Simulation summary

- hafnium zirconium nitride (Hf4Zr3N7) (space group C2/m, no. 12), neutral nitrogen vacancy (V_N) (site 2 of 4), 42-atom supercell, referenced to the pure elements: HSE06 (remark: doubtful: it includes the strain energy of another functional's geometry) defect formation enthalpy ΔHf 3.29 eV
- vanadium manganese cobalt silicide (V2Mn3CoSi2) (space group R3m, no. 160): r2SCAN+rVV10 density of states N(E) averaged over approximately EF ± 0.4 eV 0.344 states/eV per atom
- Hf2Ti3CN4 (space group I4mm), (110) surface, 8.7 Å film: r2SCAN ⟨dNN⟩ 2.075 Å, slab thickness between the outermost nuclei 6.731 Å, smallest interatomic separation 1.939 Å
- scandium indium sulfide (ScInS2) (space group P6_3/mmc, no. 194), (11-20) surface plane, 5.5 Å thick: AM05 EA 3.03 eV
- stannite CuZn2InS4 (100), 5.4 Å thick: r2SCAN+D3(BJ)-ATM+SOC calculated energy gap 0.00 eV
- D022 Pd3In, tin replacing indium (Sn_In), 1-in-8 replacement: PET-OMat-S (machine-learned potential) substitutional energy -0.22 eV
- Sc-Zn-In compound ScZnIn2 (space group Cmcm, no. 63), (001) surface plane, 5.0 Å thick: HSE06 electron work function 3.79 eV
- ReOF2 (space group C2/m): r2SCAN+rVV10 average layer spacing d_avg 5.402 Å